Calculated properties

According to RPBE//r2SCAN+rVV10, the etch step (*Si)2SiCl2 + HCl(g) → (*Si)SiCl3 + *SiH (HCl breaking the Si-Si back bond; once the site has reacted with 1 HCl) on Si(111) capped by a monolayer of H, one on each topmost Si (simulation cell with a 1.15 nm² cross-section parallel to the surface) (remark: not checked against measurements) has an E_ads before reaction (negative = bound) of 0.02 eV and an E(product) − E(separated reactants) of -0.02 eV.